When BaF₆KLa [P3, No. 143] is calculated with HSE, the heat of formation is -3.93 eV per atom. When IrRuW₂ [I4/mmm, No. 139] is calculated with GGA-PBEsol, the heat of formation is -0.14 eV per atom. When AgPdPt₃Sr [R3m, No. 160] is calculated with WC (remark: doubtful: it includes the strain energy of another functional's geometry), the heat of formation is -0.41 eV per atom. We ran DFT-LDA on CsInI2 [C2/c] (remark: doubtful: it relaxed to a cell whose proportions differ from the given one's by over 8%) and found that its heat of formation is -1.19 eV per atom. When Al₃In₄P₂Sb₅ [R3m, No. 160] is calculated with r²SCAN, the heat of formation is -0.25 eV per atom. We ran HSE on ordered Ta₀.₇₅Nb₁.₂₅Mo [I4/mmm, No. 139] and found that its heat of formation is -0.12 eV per atom. When ordered Ga₀.₂₅Al₀.₇₅P₀.₅As₀.₅ [Pmm2, No. 25] is calculated with r²SCAN, the heat of formation is -0.63 eV per atom. When AlGaInSb₃ [C222₁, No. 20] is calculated with optB88-vdW (remark: doubtful: it includes the strain energy of another functional's geometry), the heat of formation is -0.15 eV per atom. We ran HSE on InZrAg [P63/mmc] and found that its heat of formation is -0.23 eV per atom. We ran r²SCAN on CuMo₃ [P2/m, No. 10] and found that its heat of formation is 0.23 eV per atom. We ran r²SCAN+rVV10 on TaIr3 [P63/mmc] and found that its heat of formation is -0.73 eV per atom. We ran optB88-vdW on AuBr₂ClNa₄ [P2/m, No. 10] (remark: doubtful: it includes the strain energy of another functional's geometry) and found that its heat of formation is -1.49 eV per atom. When Ga4Te2SeS [R3m] is calculated with rVV10, the heat of formation is -0.44 eV per atom. We ran OFR2 on MnRu3Ga2 [P-3m1] and found that its heat of formation is -0.28 eV per atom. We ran HSE on GaIrTiZn [F4̄3m, No. 216] and found that its heat of formation is -0.64 eV per atom. When HKSe [I4mm, No. 107] is calculated with r²SCAN+rVV10, the heat of formation is -0.76 eV per atom. When HKSe (R-3m) is measured, the formation enthalpy is -35.9 kcal/mol (298 K). When TlCu3O2 [P-3m1] is calculated with GGA-PBEsol (remark: doubtful: it relaxed to a cell whose proportions differ from the given one's by over 8%), the heat of formation is -0.43 eV per atom. When CsI₆Nb [R3̄m, No. 166] is calculated with r²SCAN+D3(BJ), the heat of formation is -1.06 eV per atom. We ran PBEsol+D3(BJ) on ordered Ba₀.₂₅Sr₀.₅Ca₀.₂₅Te [P2/m, No. 10] (remark: doubtful: it includes the strain energy of another functional's geometry) and found that its heat of formation is -1.69 eV per atom. When ordered Mg₀.₅Zn₀.₅KHF₂ [I4/mmm, No. 139] is calculated with DFT-LDA, the heat of formation is -2.31 eV per atom. When PbHg2TeSSe [P21] is calculated with r²SCAN, the heat of formation is -0.28 eV per atom. We ran GGA-PBEsol on B7N5Sb2 [I-4m2] and found that its heat of formation is -0.24 eV per atom. We ran RPA@r²SCAN on N₂TiW [P6̄m2, No. 187] and found that its heat of formation is -0.76 eV per atom. When AlAs₃BIn [Cm, No. 8] is calculated with r²SCAN, the heat of formation is -0.21 eV per atom. When IrNiW₂ [P4/mmm, No. 123] is calculated with r²SCAN, the heat of formation is -0.09 eV per atom. We ran GGA-PBEsol on GaNi₂Pt [P4/mmm, No. 123] and found that its heat of formation is -0.40 eV per atom. When Ru₃Si₂Zr [P6/mmm, No. 191] is calculated with PET-OMat-S (machine-learned potential), the heat of formation is -0.52 eV per atom. When CuMoRu₅W [Amm2, No. 38] is calculated with HSE (remark: doubtful: it includes the strain energy of another functional's geometry), the heat of formation is 0.01 eV per atom. We ran GGA-PBEsol on CaGePt [Imm2, No. 44] and found that its heat of formation is -0.92 eV per atom. We ran HSE on CaIn₂O₄ [P2₁/m, No. 11] and found that its heat of formation is -1.95 eV per atom. We ran RPA@r²SCAN on Ca2NiPd [Fm-3m] and found that its heat of formation is -0.24 eV per atom. We ran RPA@r²SCAN on Sc3N2 [R-3m] and found that its heat of formation is -1.62 eV per atom.